Computed values

With r²SCAN, we obtain for Ac1 Cu1 Te2 in No. 14 a volume per atom of 30.3 Å^3/atom. With DD-r2SCANH with spin-orbit coupling, we obtain for sodium orthoplumbate in No. 2 a theoretical band gap of 4.27 eV.